According to HSE06 hybrid DFT, hexagonal PrCd$_{2}$ (space group P6/mmm, hexagonal) has a computed electronic band gap of 0.00 eV.
At the GGA-PBEsol level, a (1 0 0)-oriented tetragonal Pd$_{8}$Au surface (space group I4/mmm, tetragonal) (8.3 Å thick film) shows a D(E) averaged from about 0.2 eV below to about 0.2 eV above E$_{F}$ of 2.130 states/eV per atom.